| Formula | Case | Functional | Remark | Calculated energy gap (counting any defect levels) [eV] |
|---|---|---|---|---|
| rock salt Al0.75Sc0.25N with B on 2.08% of the cation sites | stress-free, one quasi-random Al35Sc12BN48 cell | r²SCAN | the same calculation in HSE06 missed its lab check | 2.2 |
| wz-Zn0.67Mg0.33O with Zr and compensating vacancies on 4.17% and 4.17% of the cation lattice sites, respectively | no applied stress, one SQS realization with cell contents Zn28Mg16Zr2O48 | HSE | this method missed its lab check | 3.2 |